| compound | space group | functional | remark | ΔE_mix vs. P-62m HfCoGa and P-62m HfZnGa [meV atom⁻¹] |
|---|---|---|---|---|
| Co2 Ga3 Hf3 Zn1 | P-6, #174 | PBEsol | doubtful: the cell and its end members may not have kept one structure | -48.72 |
| Co1 Ga3 Hf3 Zn2 | P-6, #174 | PET-OMat-S (machine-learned potential) | doubtful: the cell and its end members may not have kept one structure | -2.298 |